Q: What does GGA-PBEsol give for In3Au5O4 (C2/m)?
A: The average DOS within approximately ±0.4 eV of the Fermi level is 0.180 states/eV per atom.

Q: What does r²SCAN give for HfWTi2O8 (C222)?
A: The average DOS within approximately ±0.4 eV of the Fermi level is 0.327 states/eV per atom, the near-EF spin polarization is 86.52 % and the largest atomic spin magnetic moment is 0.848 Bohr magnetons.

Q: What does GGA-PBEsol give for Ta2NbWAl12 (Pmmm) (under an applied pressure of 5 GPa)?
A: The average DOS within approximately ±0.4 eV of the Fermi level is 0.229 states/eV per atom.

Task: estimate the SCAN result for L10 MnPd (applied [100]–[001] shear of +3%).
Answer: average DOS within approximately ±0.4 eV of the Fermi level 0.337 states/eV per atom and largest atomic spin magnetic moment 4.122 Bohr magnetons
Experimentally, unstrained MnPd (CuAuI type, P4/mmm) has an ordered moment of 4.4 μB (for Mn, 298 K, neutron diffraction).

Task: estimate the r2SCAN+rVV10 result for WHf3Se2Te6 (P3m1).
Answer: average DOS within approximately ±0.4 eV of the Fermi level 0.280 states/eV per atom

Q: What does LDA give for MoAl5 (R-3c)?
A: The average DOS within approximately ±0.4 eV of the Fermi level is 0.243 states/eV per atom.

Task: estimate the GGA-PBE result for La2Ta2O9 (C2/m) (remark: doubtful).
Answer: average DOS within approximately ±0.4 eV of the Fermi level 0.091 states/eV per atom

Q: What does LDA give for ZnFe2Se4 (Fd-3m) (spin-unpolarized) (remark: doubtful)?
A: The average DOS within approximately ±0.4 eV of the Fermi level is 0.955 states/eV per atom.

Task: estimate the r²SCAN result for WTiMo2Te8 (Pmm2).
Answer: average DOS within approximately ±0.4 eV of the Fermi level 0.386 states/eV per atom

Q: What does rev-vdW-DF2 give for Sn2Si6C5Ge3 (P3m1) (applied [1-100]–[0001] shear of +4.5%)?
A: The average DOS within approximately ±0.4 eV of the Fermi level is 0.169 states/eV per atom, the strain energy Es is 0.455 meV atom⁻¹ and the shearing stress (τ) is 0.103 GPa.

Q: What does r²SCAN give for ordered W0.5Mo0.5N (P3m1) (ordered P3m1 structure with 6% unlike-atom pairs)?
A: The average DOS within approximately ±0.4 eV of the Fermi level is 0.360 states/eV per atom.

Q: What does r2SCAN+rVV10 give for CuAsO (Pnma)?
A: The average DOS within approximately ±0.4 eV of the Fermi level is 0.099 states/eV per atom.

Task: estimate the r2SCAN+D3(BJ) result for AlGaNAs (Pm).
Answer: average DOS within approximately ±0.4 eV of the Fermi level 0.068 states/eV per atom

Q: What does WC give for Ga3Al3N3As2P (P31m) (-3.6% biaxial strain in the (0001) plane, other dimensions held)?
A: The average DOS within approximately ±0.4 eV of the Fermi level is 0.140 states/eV per atom.

Q: What does GGA-PBE give for V2Al5 (P4/mbm)?
A: The average DOS within approximately ±0.4 eV of the Fermi level is 0.593 states/eV per atom.

Task: estimate the LDA result for normal spinel ferrous orthotitanate.
Answer: average DOS within approximately ±0.4 eV of the Fermi level 0.462 states/eV per atom, near-EF spin polarization -95.41 % and largest atomic spin magnetic moment 3.310 Bohr magnetons
In experiments on Fe2TiO4 (phase not stated), the ordered moment is 4.2 μB (for Fe, 4.2 K).